Crystal, Case, Method, Remark, Segregation energy from a substitutional site in bulk Cu (negative if bound) [eV]
fcc Cu Σ17(410)[001] STGB with a solute Ru atom, "Cu-site substitution at the site of greatest compression, GB area per solute 0.79 nm²", DFT-r2SCAN, this method missed its lab check, 0.56